DFT results

GGA-PBEsol run on Zn3Cd2Mg3O8 in #6, lithium atom occupying a zinc lattice site (site 3 of 3), 1 in 6 finished: energy of substitution = 1.06 eV
r²SCAN run on Cu3Ag5 in #25, lithium atom occupying a copper lattice site (site 2 of 2), 1 in 12 finished: energy of substitution = -0.54 eV
TM run on HgCdTe2 in #156, lithium atom occupying a mercury lattice site (site 2 of 2), 1 in 8 (remark: doubtful: it includes the strain energy of another functional's geometry) finished: energy of substitution = -1.07 eV
DFT-LDA run on Al5Co2Hf in #139, gold atom occupying a cobalt lattice site, 1 in 8 (remark: doubtful: it includes the strain energy of another functional's geometry) finished: energy of substitution = 0.83 eV
GGA-PBEsol run on AlGa4P3Sb2 in #8, germanium atom occupying a gallium lattice site (site 2 of 4), 1 in 12 finished: energy of substitution = 1.22 eV
HSE run on Zr3Pt5 in P4/mmm, Na substituting for Zr (14-fold site), 1 in 12 (remark: doubtful) finished: energy of substitution = 3.25 eV
GGA-PBEsol run on Ti10Ge7 in #162, vanadium atom occupying a titanium lattice site (site 2 of 3), 1 in 20 finished: energy of substitution = 0.46 eV
PET-OMAD-S (machine-learned potential) run on Sn4Pd in #12, antimony atom occupying a tin lattice site (site 3 of 3), 1 in 24 (remark: doubtful) finished: energy of substitution = 0.14 eV